Calculated properties

rhombohedral CsK$_{2}$LaI$_{6}$ (space group R3, #146)
functional: HSE06
calculated density: 3.391 g/cc
average nearest-neighbour interatomic distance: 3.319 Å
lattice constant a: 8.910 Å
unit cell dimension c: 23.75 Å
mean bond length at the K site for 6-fold coordination: 3.588 Å